{"formula": "zinc-blende InP", "case": "N–vacancy defect pair (NP–VP), charge 0, spin 1/2, about C1 symmetry, nucleus: N with 4 In at 2.22 to 2.25 Å, part of the defect, 2.25 Å from the atom with the most spin", "xc": "r2SCAN on HSE06 geometries", "remark": "this charge is never the stable one", "e²Qq/h (¹⁴N) [MHz]": -0.43, "Voronoi atomic spin population ρ [electrons]": 0.094}